{"compound": "BaScGeH", "space_group": "P-6m2", "system": "La dopant on a Ba site, substituted fraction x = 1/8", "method": "MACE-MPA-0 (machine-learned potential)", "substitution energy E_sub [eV]": -0.49}
{"compound": "Si2CGe", "space_group": "R3m", "system": "(11-20) slab, 3.4 Å thick", "method": "GGA-PBEsol", "surface energy [J/m^2]": 0.53}
{"compound": "ZrTiO4", "space_group": "C2/m", "system": "(100) slab, 18.2 Å thick", "method": "DFT-LDA", "ionization potential (IP) [eV]": 7.67}
{"compound": "La3LuO6", "space_group": "Cm", "method": "SevenNet-l3i5 (machine-learned potential)", "remark": "doubtful: the cell is unstable against strain in DFT", "bulk modulus K [GPa]": 83}
{"compound": "CoNiAs2", "space_group": "P-3m1", "method": "GGA-PBE", "volume [Å³ per atom]": 14.1}
{"compound": "KY2CuS4", "space_group": "Cmcm", "method": "GGA-PBE", "remark": "doubtful: it includes the strain energy of another functional's geometry", "formation energy [eV/atom]": -1.71}
{"compound": "InGaTe5", "space_group": "I-4", "system": "(100) slab, 7.9 Å thick", "method": "RPBE", "remark": "doubtful: it includes the strain energy of another functional's geometry", "surface energy [J/m^2]": 0.00}
{"compound": "rock-salt LaAs", "space_group": "Fm-3m", "system": "(001) surface, 12.4 Å film", "method": "GGA-PBE", "surface energy [J/m^2]": 0.56}
{"compound": "WC-type MoP", "system": "(11-20) slab, 9.6 Å thick", "method": "GGA-PBEsol", "mean nearest-neighbour (NN) spacing [Å]": 2.406, "geometric slab thickness excluding atomic radii [Å]": 8.288, "smallest interatomic separation [Å]": 2.358}
{"compound": "M'-YTaO4", "space_group": "P2/c", "system": "(010) surface, 16.3 Å film", "method": "GGA-PBEsol", "CBM depth below vacuum [eV]": 3.58}
{"compound": "W4Ni3", "space_group": "Fmm2", "system": "Mn dopant on a W site (site 4 of 4), doped with 6.25% manganese", "method": "GGA-PBE", "density of states within about 0.4 eV of the Fermi energy [states/eV per atom]": 0.863, "spin polarisation in the vicinity of the Fermi level [%]": 2.70, "total magnetic moment per cell [Bohr magnetons]": 2.299, "maximum site-projected spin moment [Bohr magnetons]": 2.324}
{"compound": "WC-type NbN", "space_group": "P-6m2", "method": "GGA-PBE", "density of states within about 0.2 eV of the Fermi energy [states/eV per atom]": 0.123}
{"compound": "TaC", "space_group": "P6_3mc", "system": "P dopant on a C site (site 1 of 2), substituted fraction x = 1/16", "method": "r2SCAN meta-GGA", "a-axis length [Å]": 3.453, "unit-cell parameter c [Å]": 11.11, "average bond length at the dopant site (4 nearest neighbors) [Å]": 2.388, "change in cell volume per atom [%]": 2.786}
{"compound": "B3PN2", "space_group": "Cmc21", "method": "r2SCAN+D4", "volume [Å³ per atom]": 7.6}
{"compound": "GaAlInN3", "space_group": "P3m1", "system": "(11-20) slab, 6.1 Å thick", "method": "PET-OMat-S+D3(BJ) (machine-learned potential)", "surface energy [J/m^2]": 2.01}
{"compound": "InGaSSe", "system": "Pb dopant on an In site in a sheet, substituted fraction x = 1/9", "method": "GGA-PBEsol", "a-axis length [Å]": 3.813, "vertical distance between the top and bottom atoms [Å]": 5.161, "average bond length at the dopant site (4 nearest neighbors) [Å]": 2.708, "ΔA_atom/A_atom [%]": 1.088}
{"compound": "Ta2S5", "space_group": "Pmmn", "system": "W dopant on a Ta site, substituted fraction x = 1/8", "method": "RPBE", "remark": "doubtful: it includes the strain energy of another functional's geometry", "substitution energy E_sub [eV]": 1.83}
{"compound": "double perovskite Sr2MgWO6", "space_group": "I4/m", "system": "(100) slab, 5.6 Å thick", "method": "MACE-MPA-0 (machine-learned potential)", "surface energy [J/m^2]": 1.12}
{"compound": "Al6PAs2Sb3", "space_group": "Pm", "method": "PET-OMat-S (machine-learned potential)", "volume [Å³ per atom]": 26.2}
{"compound": "TiSnS4", "system": "sheet", "method": "GGA-PBE", "a-axis length [Å]": 3.549, "lattice parameter b [Å]": 6.300, "mean nearest-neighbour (NN) spacing [Å]": 2.485, "vertical distance between the top and bottom atoms [Å]": 2.905, "average distance between S and its 3 nearest neighbours [Å]": 2.522}
{"compound": "rock-salt AgCl", "space_group": "Fm-3m", "system": "Au dopant on an Ag site, substituted fraction x = 1/16", "method": "GGA-PBEsol", "a-axis length [Å]": 5.470, "average bond length at the dopant site (6 nearest neighbors) [Å]": 2.776, "change in cell volume per atom [%]": 1.223}
{"compound": "B2NP", "space_group": "R3m", "system": "(11-20) slab, 4.4 Å thick", "method": "PET-OMAD-S (machine-learned potential)", "surface energy [J/m^2]": 1.14}
{"compound": "HfSiC2", "space_group": "Cm", "system": "Sc dopant on a Hf site (site 4 of 5), doped with 10% scandium", "method": "GGA-PBE", "remark": "doubtful", "total magnetic moment per cell [Bohr magnetons]": 0.119, "maximum site-projected spin moment [Bohr magnetons]": 0.015}
{"compound": "KAgO2", "space_group": "P21/c", "method": "GGA-PBEsol", "smallest interatomic separation [Å]": 2.016}